r²SCAN run on Ho6BiSbO6 (space group Cm) finished: E_f = -3.1 eV per atom
r²SCAN run on LiTeF5 (space group I4, no. 79) finished: E_f = -2.5 eV per atom
r²SCAN run on LiAlTiO4 (space group P4122, no. 91) finished: E_f = -3.1 eV per atom
r²SCAN run on Mg3V6C2N6 (space group P-31m) finished: E_f = -1.0 eV per atom
r²SCAN run on HgGaBSe4 (space group I-4, no. 82) finished: E_f = -0.4 eV per atom
r2SCAN+rVV10 run on ordered Sn0.5Ge0.5ClF (space group P21, no. 4) finished: E_f = -1.7 eV per atom
r²SCAN run on MnBe2 (space group P63/mmc, no. 194) finished: E_f = -0.2 eV per atom
r²SCAN run on KSr3BiO6 (space group C2/c, no. 15) finished: E_f = -2.3 eV per atom
PBEsol run on NaCa3Cu2O6 (space group Cm, no. 8) finished: E_f = -2.0 eV per atom
r²SCAN run on Ti2TcRu (space group P4/mmm, no. 123) finished: E_f = -0.7 eV per atom
r²SCAN run on BaCu2Te2 (space group Pnma, no. 62) finished: E_f = -0.9 eV per atom
r2SCAN+rVV10 run on RbPd2Se3 (space group R-3m, no. 166) finished: E_f = -0.7 eV per atom